Relaxed structures from a DFT study of Mg on Al's site in Ga3AlP4 (P-43m)

They can include metastable forms and reference structures, such as a clean host or a free molecule. Learned potentials proposed many of the starting structures, and made any amorphous part.

A periodic cell (Al5Ga18MgP24, charge -1), relaxed in r2SCAN:
48
Lattice="-5.4595 -5.4595 5.4595 -5.4595 5.4595 5.4595 -5.4595 0 -10.9189" pbc="T T T"
P -6.811 1.345 -6.846
Al -5.447 0.004 -5.482
Ga -8.178 2.711 -5.492
Ga -8.182 -2.713 -5.437
P -6.803 -1.337 -4.096
P -9.557 1.373 -4.097
P -9.501 -4.034 -4.039
Ga -10.899 -2.712 -2.722
Ga -5.459 -2.717 -2.723
Ga -13.642 -0.031 -2.729
Ga -8.194 0.009 -2.737
Ga -2.736 0.031 -2.742
Ga -10.951 2.708 -2.713
P -4.078 -1.367 -1.371
P -6.823 1.374 -1.375
P -9.55 4.085 -1.375
P -6.814 -4.082 -1.343
P -9.56 -1.331 -1.346
P -12.297 1.345 -1.337
Ga -8.19 -2.708 -0.001
Al -10.931 0.004 0.028
Al -5.449 0.005 -0.03
Mg -0.002 0.003 0.003
Ga -8.19 2.733 -0.001
P -9.567 -4.082 1.341
P -6.82 -1.331 1.342
P -4.085 1.347 1.335
P -12.303 -1.367 1.369
P -9.558 1.374 1.372
P -6.832 4.086 1.374
Ga -10.923 -2.717 2.721
Ga -5.48 -2.712 2.718
Ga -13.644 0.029 2.742
Ga -8.185 0.01 2.734
Ga -2.74 -0.031 2.726
Ga -5.43 2.71 2.711
P -6.874 -4.034 4.036
P -4.05 4.034 4.045
P -4.108 -1.365 4.107
P -9.577 -1.338 4.093
P -6.823 1.374 4.095
Ga -8.197 -2.714 5.431
Al -10.934 0.002 5.48
Al -5.461 0.002 5.459
Ga -8.203 2.71 5.489
P -6.813 -1.366 6.809
P -9.57 1.345 6.843
P -6.873 4.031 6.874

A periodic cell (Al5Ga18MgP24, charge +1), relaxed in r2SCAN with forces of up to 0.15 eV/Å left:
48
Lattice="-5.4595 -5.4595 5.4595 -5.4595 5.4595 5.4595 -5.4595 0 -10.9189" pbc="T T T"
P -6.884 1.345 -6.828
Ga -8.09 -2.783 -5.567
Al -5.462 -0.015 -5.505
Al -10.912 0.001 -5.41
Ga -8.087 2.8 -5.367
P -9.275 -4.578 -4.578
P -6.813 -1.398 -4.139
P -4.116 1.339 -4.146
P -9.504 1.387 -4.129
Ga -8.151 -0.001 -2.789
Ga -10.824 2.763 -2.764
Ga -2.8 0.02 -2.744
Ga -5.373 2.673 -2.693
Ga -11.096 -2.642 -2.643
Ga -13.595 0.128 -2.646
P -9.504 -1.409 -1.441
P -4.108 -1.367 -1.351
P -12.092 1.398 -1.406
P -6.816 1.36 -1.385
P -9.502 4.135 -1.41
P -14.759 -0.837 -0.818
Ga -8.184 -2.756 -0.017
Al -10.85 -0.032 -0.016
Al -5.491 0.005 -0.008
Mg -0.549 -0.014 0.003
Ga -8.204 2.719 -0.041
P -6.842 -1.353 1.338
P -12.094 -1.425 1.411
P -9.525 1.363 1.356
P -4.105 1.375 1.395
P -6.879 4.127 1.355
P -1.544 -1.508 1.541
Ga -5.716 2.562 2.582
Ga -5.505 -2.707 2.721
Ga -13.516 -0.076 2.668
Ga -8.2 -0.019 2.728
Ga -10.905 2.73 2.712
Ga -2.832 -0.051 2.802
P -7.015 -3.939 3.973
P -9.593 -1.327 4.117
P -12.283 1.375 4.059
P -4.158 -1.41 4.159
P -6.87 1.349 4.172
Ga -8.259 -2.669 5.458
Al -10.959 0.013 5.456
Ga -8.282 2.698 5.529
P -6.894 -1.328 6.843
P -9.62 1.326 6.872

A periodic cell (Al5Ga18MgP24, charge +3, atomic moments summing to 1.1 μB), relaxed in r2SCAN with forces of up to 0.14 eV/Å left:
48
Lattice="-5.4595 -5.4595 5.4595 -5.4595 5.4595 5.4595 -5.4595 0 -10.9189" pbc="T T T"
P -7.033 -1.559 -9.309
Ga -8.276 0.008 -8.1
P -9.598 -1.402 -6.765
P -6.854 1.345 -6.793
Ga -8.12 -2.794 -5.55
Al -5.456 -0.043 -5.471
Al -10.894 0.017 -5.412
Ga -8.094 2.787 -5.364
P -9.337 -4.657 -4.658
P -6.838 -1.413 -4.127
P -9.493 1.38 -4.106
P -4.105 1.354 -4.131
Ga -8.139 -0.001 -2.767
Ga -2.802 -0.036 -2.767
Ga -13.597 0.105 -2.673
Ga -10.783 2.748 -2.735
Ga -5.39 2.68 -2.693
Ga -11.134 -2.551 -2.54
P -6.845 -4.089 -1.417
P -9.49 -1.382 -1.401
P -4.118 -1.366 -1.355
P -12.133 1.382 -1.393
P -6.804 1.361 -1.371
P -9.496 4.133 -1.385
P -14.791 -0.905 -0.89
Mg -0.621 -0.102 -0.099
Ga -8.177 -2.76 -0.015
Al -10.836 -0.009 0.004
Al -5.476 0.011 0
Ga -8.179 2.719 -0.032
P -6.843 -1.353 1.336
P -6.842 4.137 1.349
P -12.108 -1.407 1.402
P -9.513 1.385 1.369
P -4.097 1.383 1.407
Ga -5.688 2.592 2.601
Ga -5.461 -2.683 2.706
Ga -13.555 -0.076 2.65
Ga -8.191 -0.015 2.721
Ga -10.92 2.718 2.708
P -7.064 -3.876 3.912
P -9.577 -1.32 4.104
P -6.847 1.348 4.158
Al -10.952 0.032 5.429
Ga -8.266 -2.653 5.5
Ga -8.267 2.694 5.458
P -6.866 -1.322 6.833
P -9.597 1.348 6.864

A periodic cell (Al5Ga18MgP24, charge +2, atomic moments summing to 0.5 μB), relaxed in r2SCAN with forces of up to 0.16 eV/Å left:
48
Lattice="-5.4595 -5.4595 5.4595 -5.4595 5.4595 5.4595 -5.4595 0 -10.9189" pbc="T T T"
P -6.887 1.357 -6.812
Ga -8.101 -2.776 -5.548
Al -5.468 -0.021 -5.497
Al -10.916 0.006 -5.409
Ga -8.105 2.808 -5.357
P -9.303 -4.564 -4.553
P -6.816 -1.4 -4.133
P -4.114 1.345 -4.142
P -9.507 1.378 -4.12
Ga -8.147 -0.005 -2.779
Ga -2.809 -0.016 -2.754
Ga -10.808 2.757 -2.757
Ga -5.384 2.672 -2.698
Ga -11.082 -2.659 -2.649
Ga -13.62 0.112 -2.646
P -9.502 -1.416 -1.442
P -4.119 -1.374 -1.36
P -12.126 1.389 -1.398
P -6.818 1.36 -1.383
P -9.508 4.136 -1.403
P -14.795 -0.829 -0.805
Ga -8.183 -2.761 -0.022
Al -10.848 -0.039 -0.021
Al -5.49 0.006 -0.015
Mg -0.593 0 0.02
Ga -8.204 2.715 -0.044
P -6.847 -1.351 1.33
P -9.526 1.362 1.349
P -6.87 4.128 1.35
P -12.102 -1.421 1.41
P -4.108 1.378 1.389
P -1.586 -1.546 1.58
Ga -5.721 2.558 2.574
Ga -5.496 -2.698 2.71
Ga -13.52 -0.078 2.674
Ga -8.203 -0.023 2.721
Ga -10.913 2.714 2.704
Ga -2.841 -0.014 2.812
P -7.053 -3.914 3.943
P -9.593 -1.33 4.105
P -12.287 1.369 4.057
P -4.158 -1.413 4.157
P -6.869 1.344 4.161
Al -10.959 0.014 5.443
Ga -8.264 -2.651 5.479
Ga -8.288 2.689 5.493
P -6.886 -1.33 6.849
P -9.621 1.331 6.871

A periodic cell (Al11Ga36MgP48, charge -1), relaxed in r2SCAN:
96
Lattice="5.4595 10.9189 5.4595 5.4595 5.4595 -10.9189 -5.4595 10.9189 -5.4595" pbc="T T T"
P 1.363 15.011 -12.296
Ga 2.723 13.647 -10.926
Al -0.003 16.368 -10.93
Ga 2.729 19.106 -10.919
P 4.092 9.544 -9.555
P 1.361 12.278 -9.562
P -1.366 15.011 -9.556
P 4.096 15.006 -9.559
P 1.358 17.736 -9.56
P 4.094 20.473 -9.555
Ga 5.482 8.192 -8.182
Ga 2.731 10.912 -8.196
Ga -0.005 13.635 -8.192
Ga 5.464 13.646 -8.184
Ga 2.733 16.374 -8.195
Ga 5.461 19.103 -8.191
Ga 2.728 21.835 -8.185
Ga 5.43 24.554 -8.182
P 4.095 6.819 -6.83
P 1.364 9.551 -6.826
P 6.824 9.572 -6.809
P -1.369 12.279 -6.825
P 4.094 12.276 -6.823
P 1.365 15.006 -6.837
P 6.833 15.008 -6.826
P 4.101 17.732 -6.825
P 1.362 20.468 -6.824
P 6.814 20.485 -6.834
P 4.091 23.184 -6.803
Ga 2.728 8.175 -5.465
Al -0.011 10.908 -5.463
Ga 2.729 13.644 -5.463
Al 0.011 16.37 -5.47
Al 5.472 16.368 -5.459
Ga 2.74 19.104 -5.462
Ga 8.183 19.107 -5.486
Al 5.461 21.826 -5.465
Ga 2.722 24.554 -5.453
Al 5.449 10.91 -5.449
Ga 8.179 13.632 -5.431
Ga -2.723 13.651 -5.437
P 1.357 6.819 -4.098
P 4.082 9.547 -4.095
P -1.376 9.552 -4.096
P 1.359 12.277 -4.103
P 6.797 12.264 -4.087
P -1.35 15.031 -4.096
P 4.095 15.008 -4.098
P 1.374 17.724 -4.122
P 6.831 17.737 -4.097
P 4.118 20.465 -4.111
P -4.047 12.337 -4.047
P 9.494 14.954 -4.038
Ga 2.724 5.452 -2.729
Ga -0.007 8.188 -2.736
Ga 5.457 8.184 -2.731
Ga -2.728 10.944 -2.728
Ga 2.723 10.915 -2.727
Ga 0 13.647 -2.731
Ga 5.457 13.645 -2.72
Ga 8.18 16.347 -2.72
Ga -2.724 16.384 -2.724
Ga 2.734 16.376 -2.732
Ga 0.03 19.092 -2.74
Ga 5.465 19.096 -2.736
Ga 2.741 21.806 -2.738
P 1.364 4.086 -1.369
P -1.363 6.82 -1.364
P 4.096 6.817 -1.366
P 1.361 9.547 -1.364
P -1.351 12.283 -1.351
P 4.094 12.273 -1.36
P 1.365 15.014 -1.366
P -1.361 17.749 -1.362
P 4.117 17.724 -1.369
P 1.422 20.414 -1.426
P 6.809 15.005 -1.342
Al -0.002 5.444 -0.002
Ga 2.735 8.187 0.005
Al -0.001 10.915 -0.001
Al 5.46 10.909 0.012
Ga 2.728 13.644 0.001
Al 0.001 16.381 0.001
Al 5.455 16.367 0.002
Ga 2.738 19.095 -0.029
Mg 0.002 21.821 0.002
P 1.349 12.28 1.348
P 1.359 6.82 1.359
P 4.094 9.549 1.373
P 6.822 12.276 1.372
P 4.086 15.026 1.354
P 1.362 17.751 1.36
Ga 2.727 10.941 2.727
Ga 5.434 13.647 2.723
Ga 2.723 16.381 2.723
P 4.048 12.33 4.047

A periodic cell (Al5Ga18MgP24, charge -1), relaxed in HSE06:
48
Lattice="-5.4595 -5.4595 5.4595 -5.4595 5.4595 5.4595 -5.4595 0 -10.9189" pbc="T T T"
P -6.811 1.345 -6.846
Al -5.447 0.004 -5.482
Ga -8.178 2.711 -5.492
Ga -8.182 -2.713 -5.437
P -6.803 -1.337 -4.096
P -9.557 1.373 -4.097
P -9.501 -4.034 -4.039
Ga -10.899 -2.712 -2.722
Ga -5.459 -2.717 -2.723
Ga -13.642 -0.031 -2.729
Ga -8.194 0.009 -2.737
Ga -2.736 0.031 -2.742
Ga -10.951 2.708 -2.713
P -4.078 -1.367 -1.371
P -6.823 1.374 -1.375
P -9.55 4.085 -1.375
P -6.814 -4.082 -1.343
P -9.56 -1.331 -1.346
P -12.297 1.345 -1.337
Ga -8.19 -2.708 -0.001
Al -10.931 0.004 0.028
Al -5.449 0.005 -0.03
Mg -0.002 0.003 0.003
Ga -8.19 2.733 -0.001
P -9.567 -4.082 1.341
P -6.82 -1.331 1.342
P -4.085 1.347 1.335
P -12.303 -1.367 1.369
P -9.558 1.374 1.372
P -6.832 4.086 1.374
Ga -10.923 -2.717 2.721
Ga -5.48 -2.712 2.718
Ga -13.644 0.029 2.742
Ga -8.185 0.01 2.734
Ga -2.74 -0.031 2.726
Ga -5.43 2.71 2.711
P -6.874 -4.034 4.036
P -4.05 4.034 4.045
P -4.108 -1.365 4.107
P -9.577 -1.338 4.093
P -6.823 1.374 4.095
Ga -8.197 -2.714 5.431
Al -10.934 0.002 5.48
Al -5.461 0.002 5.459
Ga -8.203 2.71 5.489
P -6.813 -1.366 6.809
P -9.57 1.345 6.843
P -6.873 4.031 6.874

A periodic cell (Al5Ga18MgP24, net moment 1 μB), relaxed in HSE06 with forces of up to 0.16 eV/Å left:
48
Lattice="-5.4595 -5.4595 5.4595 -5.4595 5.4595 5.4595 -5.4595 0 -10.9189" pbc="T T T"
Mg -5.461 -0.002 -10.916
P -9.504 4.043 -6.87
P -6.811 1.344 -6.828
Ga -8.163 -2.703 -5.477
Al -5.44 0.002 -5.468
Ga -8.187 2.706 -5.488
P -6.806 -1.343 -4.092
P -9.557 1.367 -4.096
P -9.47 -3.972 -4.011
P -12.331 4.038 -4.043
Ga -10.94 -2.7 -2.711
Ga -5.453 -2.725 -2.729
Ga -8.192 0.009 -2.739
Ga -2.722 -0.004 -2.727
Ga -10.944 2.706 -2.722
P -6.831 -4.079 -1.363
P -4.088 -1.372 -1.362
P -9.555 -1.337 -1.351
P -12.292 1.34 -1.355
P -6.818 1.368 -1.367
P -9.56 4.08 -1.364
Ga -8.191 -2.712 0
Al -10.932 0.002 0.018
Al -5.447 0.005 -0.021
Ga -8.189 2.724 0
P -6.823 -1.334 1.344
P -9.554 -4.084 1.357
P -12.289 -1.376 1.358
P -4.087 1.346 1.351
P -9.561 1.367 1.363
P -6.825 4.085 1.368
Ga -10.923 -2.726 2.725
Ga -5.452 -2.702 2.707
Ga -13.653 -0.022 2.73
Ga -8.188 0.007 2.733
Ga -2.731 -0.03 2.731
Ga -5.436 2.71 2.722
P -6.887 -3.984 4.028
P -4.108 -1.352 4.105
P -9.58 -1.337 4.089
P -6.825 1.369 4.093
Ga -8.216 -2.705 5.457
Al -10.945 0 5.467
Al -5.463 0.007 5.458
Ga -8.193 2.709 5.486
P -6.82 -1.352 6.806
P -9.576 1.346 6.824
Ga -8.193 -0.028 8.183

A periodic cell (Al5Ga18MgP24, charge +1), relaxed in HSE06 with forces of up to 0.19 eV/Å left:
48
Lattice="-5.4595 -5.4595 5.4595 -5.4595 5.4595 5.4595 -5.4595 0 -10.9189" pbc="T T T"
P -6.886 1.336 -6.832
P -9.618 -1.417 -6.749
Ga -8.087 -2.791 -5.567
Al -5.466 -0.019 -5.503
Al -10.905 0.006 -5.413
Ga -8.086 2.803 -5.375
P -9.271 -4.582 -4.581
P -4.116 1.336 -4.155
P -6.822 -1.398 -4.141
P -9.5 1.393 -4.134
Ga -8.157 -0.001 -2.79
Ga -10.817 2.768 -2.764
Ga -2.806 0.025 -2.739
Ga -5.37 2.658 -2.686
Ga -11.108 -2.625 -2.625
Ga -13.59 0.12 -2.643
P -9.502 -1.411 -1.436
P -4.111 -1.372 -1.356
P -12.085 1.396 -1.409
P -6.826 1.354 -1.375
P -9.499 4.146 -1.408
P -14.755 -0.824 -0.806
Ga -8.178 -2.759 -0.016
Al -10.853 -0.037 -0.016
Al -5.478 0.006 -0.012
Mg -0.543 -0.001 0.012
Ga -8.207 2.728 -0.037
P -6.842 -1.341 1.331
P -9.532 1.36 1.349
P -12.088 -1.436 1.417
P -4.1 1.378 1.394
P -6.876 4.132 1.364
P -1.542 -1.508 1.539
Ga -5.727 2.542 2.573
Ga -5.499 -2.699 2.711
Ga -13.513 -0.077 2.664
Ga -8.202 -0.012 2.727
Ga -10.907 2.731 2.704
Ga -2.842 -0.06 2.802
P -7.006 -3.933 3.967
P -9.596 -1.32 4.111
P -12.281 1.373 4.055
P -6.877 1.351 4.184
Ga -8.262 -2.667 5.449
Al -10.96 0.013 5.456
Ga -8.295 2.7 5.535
P -6.89 -1.328 6.833
P -9.62 1.31 6.879

A periodic cell (Al5Ga18MgP24, charge +3, net moment 2 μB), relaxed in HSE06 with forces of up to 0.12 eV/Å left:
48
Lattice="-5.4595 -5.4595 5.4595 -5.4595 5.4595 5.4595 -5.4595 0 -10.9189" pbc="T T T"
P -6.982 -1.454 -9.383
P -6.843 1.331 -6.795
Ga -8.124 -2.745 -5.605
Al -10.89 0.034 -5.413
Al -5.462 -0.041 -5.443
Ga -8.058 2.721 -5.325
P -6.868 -1.414 -4.116
P -9.517 1.393 -4.091
P -4.113 1.355 -4.109
Ga -8.161 0.015 -2.757
Ga -2.824 -0.034 -2.753
Ga -5.476 -2.731 -2.74
Ga -13.568 0.149 -2.73
Ga -5.381 2.689 -2.652
Ga -10.821 2.79 -2.749
Ga -11.193 -2.448 -2.432
P -6.868 -4.083 -1.414
P -9.495 -1.348 -1.354
P -12.12 1.405 -1.405
P -6.816 1.362 -1.356
P -9.52 4.13 -1.364
P -4.131 -1.371 -1.347
P -14.645 -0.922 -0.914
Ga -8.188 -2.762 0.007
Al -10.853 0.021 0.032
Al -5.484 0.002 0.001
Ga -8.197 2.717 -0.019
P -14.635 0.658 0.654
P -12.098 -1.42 1.419
P -6.858 -1.345 1.353
P -9.529 1.392 1.391
P -4.099 1.372 1.396
P -6.852 4.139 1.362
Ga -5.722 2.529 2.555
Ga -5.468 -2.677 2.708
Ga -13.557 -0.125 2.703
Ga -8.204 -0.001 2.745
Ga -2.812 0 2.795
P -7.049 -3.877 3.946
P -4.152 -1.375 4.141
P -9.575 -1.314 4.134
P -6.862 1.365 4.182
Mg -6.035 5.141 5.093
Al -10.969 0.033 5.436
Ga -8.271 -2.654 5.512
Ga -8.286 2.716 5.505
P -6.851 -1.321 6.827
P -9.618 1.352 6.86

A periodic cell (Al5Ga18MgP24, charge +2, net moment 1 μB), relaxed in HSE06:
48
Lattice="-5.4595 -5.4595 5.4595 -5.4595 5.4595 5.4595 -5.4595 0 -10.9189" pbc="T T T"
P -7.069 -1.599 -9.299
P -6.881 1.348 -6.822
Ga -8.114 -2.769 -5.543
Al -5.468 -0.018 -5.495
Al -10.91 0.012 -5.413
Ga -8.085 2.809 -5.362
P -9.274 -4.608 -4.583
P -6.825 -1.395 -4.139
P -4.118 1.336 -4.149
P -9.496 1.381 -4.133
Ga -8.151 -0.004 -2.78
Ga -2.808 0.013 -2.753
Ga -13.621 0.112 -2.656
Ga -5.373 2.655 -2.685
Ga -10.769 2.753 -2.749
Ga -11.132 -2.576 -2.59
P -6.829 -4.082 -1.405
P -9.502 -1.397 -1.427
P -4.127 -1.367 -1.375
P -12.138 1.398 -1.399
P -6.824 1.352 -1.374
P -9.498 4.15 -1.4
P -14.766 -0.824 -0.787
Ga -8.189 -2.765 -0.017
Al -10.845 -0.026 -0.011
Al -5.497 -0.014 -0.013
Ga -8.198 2.731 -0.041
Mg -0.552 -0.007 0.051
P -6.854 -1.361 1.339
P -9.528 1.374 1.346
P -12.083 -1.43 1.415
P -4.114 1.374 1.368
P -6.863 4.144 1.353
Ga -5.75 2.524 2.533
Ga -5.521 -2.712 2.72
Ga -13.502 -0.078 2.666
Ga -8.216 -0.022 2.714
Ga -10.918 2.721 2.694
Ga -2.862 0.006 2.813
P -7.027 -3.959 3.987
P -9.595 -1.326 4.103
P -4.167 -1.419 4.154
P -6.868 1.337 4.159
Ga -8.267 -2.657 5.448
Al -10.953 0.021 5.432
Ga -8.303 2.688 5.454
P -6.896 -1.32 6.831
P -9.62 1.335 6.875

A periodic cell (Al5Ga18MgP24, charge -1), relaxed in DD-RSH-CAM:
48
Lattice="-5.4595 -5.4595 5.4595 -5.4595 5.4595 5.4595 -5.4595 0 -10.9189" pbc="T T T"
P -6.805 1.34 -6.841
Al -5.447 0.005 -5.482
Ga -8.178 2.71 -5.492
Ga -8.182 -2.713 -5.437
P -6.797 -1.332 -4.102
P -9.562 1.368 -4.102
P -9.506 -4.039 -4.044
Ga -10.898 -2.712 -2.722
Ga -5.459 -2.716 -2.724
Ga -13.642 -0.032 -2.729
Ga -8.194 0.009 -2.737
Ga -2.736 0.03 -2.743
Ga -10.95 2.708 -2.714
P -4.084 -1.361 -1.364
P -6.817 1.368 -1.37
P -9.556 4.09 -1.368
P -6.808 -4.088 -1.338
P -9.566 -1.326 -1.339
P -12.291 1.34 -1.332
Ga -8.19 -2.708 -0.002
Al -10.932 0.005 0.028
Al -5.449 0.006 -0.029
Ga -8.19 2.732 -0.001
P -9.572 -4.087 1.336
P -6.814 -1.325 1.336
P -4.09 1.342 1.33
P -12.297 -1.361 1.363
P -9.563 1.368 1.367
P -6.826 4.092 1.368
Ga -10.922 -2.716 2.721
Ga -5.48 -2.711 2.717
Ga -13.644 0.029 2.742
Ga -8.185 0.009 2.734
Ga -2.74 -0.032 2.726
Ga -5.43 2.71 2.711
P -6.868 -4.04 4.041
P -4.114 -1.359 4.113
P -9.583 -1.332 4.099
P -6.817 1.368 4.1
P -4.056 4.04 4.052
Ga -8.197 -2.715 5.431
Mg -5.462 -5.455 5.463
Al -10.934 0.003 5.481
Al -5.461 0.003 5.459
Ga -8.203 2.71 5.488
P -6.808 -1.361 6.803
P -9.576 1.339 6.838
P -6.867 4.036 6.868

A periodic cell (Al5Ga18MgP24, net moment 1 μB), relaxed in DD-RSH-CAM with forces of up to 0.11 eV/Å left:
48
Lattice="-5.4595 -5.4595 5.4595 -5.4595 5.4595 5.4595 -5.4595 0 -10.9189" pbc="T T T"
P -9.51 4.048 -6.865
P -6.807 1.341 -6.826
Ga -8.163 -2.703 -5.475
Al -5.438 0.001 -5.469
Ga -8.187 2.705 -5.489
P -6.801 -1.338 -4.095
P -9.56 1.365 -4.099
P -9.476 -3.978 -4.016
P -12.327 4.043 -4.048
Ga -10.937 -2.7 -2.71
Ga -5.454 -2.725 -2.728
Ga -8.193 0.008 -2.739
Ga -2.723 -0.005 -2.728
Ga -10.946 2.705 -2.722
P -6.828 -4.083 -1.359
P -4.09 -1.371 -1.359
P -12.29 1.337 -1.351
P -6.815 1.365 -1.365
P -9.561 4.082 -1.363
P -9.559 -1.332 -1.346
Ga -8.19 -2.712 0
Al -10.934 0.003 0.02
Al -5.446 0.005 -0.023
Mg -0.002 0.002 0.003
Ga -8.189 2.723 0
P -6.819 -1.33 1.341
P -4.088 1.343 1.348
P -9.556 -4.086 1.354
P -12.288 -1.374 1.355
P -9.564 1.364 1.361
P -6.822 4.086 1.367
Ga -10.923 -2.727 2.724
Ga -5.452 -2.702 2.707
Ga -13.654 -0.021 2.73
Ga -8.188 0.007 2.734
Ga -2.731 -0.031 2.731
Ga -5.435 2.709 2.722
P -6.885 -3.988 4.029
P -9.584 -1.334 4.092
P -4.111 -1.349 4.108
P -6.822 1.367 4.096
Ga -8.216 -2.705 5.457
Al -10.946 0 5.468
Al -5.463 0.008 5.458
Ga -8.193 2.708 5.487
P -6.817 -1.35 6.804
P -9.579 1.343 6.822
Ga -8.192 -0.029 8.183

A periodic cell (Al5Ga18MgP24, charge +1), relaxed in DD-RSH-CAM:
48
Lattice="-5.4595 -5.4595 5.4595 -5.4595 5.4595 5.4595 -5.4595 0 -10.9189" pbc="T T T"
P -6.88 1.333 -6.837
P -9.624 -1.417 -6.742
Ga -8.089 -2.794 -5.566
Al -5.468 -0.018 -5.504
Al -10.905 0.005 -5.41
Ga -8.087 2.803 -5.384
P -9.287 -4.587 -4.587
P -4.12 1.332 -4.159
P -6.821 -1.396 -4.144
P -9.502 1.392 -4.14
Ga -8.158 0 -2.792
Ga -10.815 2.768 -2.763
Ga -2.807 0.025 -2.74
Ga -5.37 2.658 -2.685
Ga -11.091 -2.643 -2.643
Ga -13.592 0.112 -2.641
P -9.503 -1.412 -1.438
P -4.112 -1.369 -1.352
P -12.082 1.39 -1.406
P -6.826 1.352 -1.371
P -9.5 4.153 -1.405
P -14.774 -0.822 -0.803
Ga -8.179 -2.758 -0.015
Al -10.849 -0.04 -0.017
Al -5.475 0.009 -0.011
Mg -0.556 0 0.014
Ga -8.206 2.732 -0.035
P -6.838 -1.336 1.328
P -9.532 1.356 1.347
P -12.087 -1.433 1.412
P -4.099 1.377 1.393
P -6.868 4.134 1.367
P -1.544 -1.51 1.542
Ga -5.709 2.557 2.589
Ga -5.497 -2.697 2.709
Ga -13.515 -0.072 2.661
Ga -8.196 -0.008 2.731
Ga -10.906 2.732 2.704
Ga -2.846 -0.062 2.806
P -7.007 -3.931 3.967
P -9.599 -1.314 4.112
P -12.28 1.373 4.058
P -6.868 1.355 4.191
Ga -8.263 -2.664 5.45
Al -10.962 0.013 5.455
Ga -8.299 2.698 5.537
P -6.883 -1.33 6.832
P -9.623 1.302 6.878

A periodic cell (Al5Ga18MgP24, charge +3, net moment 2 μB), relaxed in DD-RSH-CAM with forces of up to 0.16 eV/Å left:
48
Lattice="-5.4595 -5.4595 5.4595 -5.4595 5.4595 5.4595 -5.4595 0 -10.9189" pbc="T T T"
P -7.039 -1.556 -9.305
P -9.613 -1.406 -6.751
P -6.838 1.334 -6.8
Ga -8.132 -2.793 -5.543
Al -5.458 -0.044 -5.461
Al -10.885 0.023 -5.406
Ga -8.092 2.78 -5.379
P -6.84 -1.413 -4.128
P -9.497 1.388 -4.109
P -4.112 1.356 -4.132
Ga -8.142 0.002 -2.77
Ga -2.806 -0.039 -2.773
Ga -13.595 0.091 -2.676
Ga -5.399 2.676 -2.679
Ga -10.783 2.754 -2.724
Ga -11.125 -2.543 -2.535
P -6.843 -4.087 -1.422
P -9.482 -1.379 -1.392
P -4.117 -1.362 -1.353
P -6.808 1.347 -1.354
P -12.139 1.375 -1.383
P -9.497 4.147 -1.375
P -14.807 -0.911 -0.895
Mg -0.633 -0.117 -0.121
Ga -8.171 -2.764 -0.01
Al -10.832 -0.01 0.004
Al -5.464 0.009 0.003
Ga -8.176 2.729 -0.027
P -14.805 0.771 0.771
P -6.846 -1.335 1.332
P -12.107 -1.406 1.393
P -9.515 1.383 1.36
P -4.091 1.379 1.402
P -6.821 4.143 1.354
Ga -13.559 -0.073 2.65
Ga -5.674 2.588 2.608
Ga -5.452 -2.673 2.686
Ga -8.189 0.001 2.728
Ga -10.913 2.722 2.704
Ga -2.83 0.005 2.832
P -7.062 -3.861 3.901
P -9.582 -1.311 4.103
P -6.835 1.351 4.175
Al -10.954 0.037 5.422
Ga -8.272 -2.646 5.501
Ga -8.279 2.689 5.458
P -6.851 -1.325 6.823
P -9.597 1.327 6.864

A periodic cell (Al5Ga18MgP24, charge +2, net moment 1 μB), relaxed in DD-RSH-CAM:
48
Lattice="-5.4595 -5.4595 5.4595 -5.4595 5.4595 5.4595 -5.4595 0 -10.9189" pbc="T T T"
P -7.072 -1.598 -9.297
P -6.879 1.346 -6.83
Ga -8.118 -2.775 -5.533
Al -5.475 -0.016 -5.497
Al -10.905 0.007 -5.413
Ga -8.09 2.809 -5.372
P -9.308 -4.602 -4.572
P -4.122 1.332 -4.161
P -6.826 -1.391 -4.141
P -9.496 1.375 -4.139
Ga -8.15 -0.003 -2.777
Ga -2.815 0.008 -2.754
Ga -13.622 0.093 -2.651
Ga -5.366 2.658 -2.687
Ga -10.767 2.751 -2.745
Ga -11.09 -2.634 -2.639
P -6.835 -4.077 -1.402
P -9.503 -1.412 -1.443
P -4.13 -1.366 -1.369
P -12.138 1.384 -1.389
P -6.822 1.357 -1.375
P -9.498 4.159 -1.389
P -14.802 -0.828 -0.787
Ga -8.187 -2.756 -0.011
Al -10.833 -0.038 -0.019
Al -5.489 0.003 -0.015
Ga -8.191 2.735 -0.035
Mg -0.587 -0.004 0.052
P -6.841 -1.347 1.332
P -9.527 1.371 1.342
P -12.082 -1.426 1.407
P -4.11 1.385 1.37
P -6.852 4.156 1.36
Ga -5.725 2.55 2.565
Ga -5.516 -2.711 2.714
Ga -13.508 -0.076 2.665
Ga -8.205 -0.015 2.717
Ga -10.918 2.721 2.693
Ga -2.866 0.004 2.813
P -7.036 -3.95 3.981
P -9.6 -1.309 4.104
P -4.167 -1.426 4.157
P -6.859 1.339 4.17
Al -10.957 0.03 5.429
Ga -8.271 -2.644 5.452
Ga -8.309 2.682 5.461
P -6.879 -1.33 6.831
P -9.621 1.321 6.88
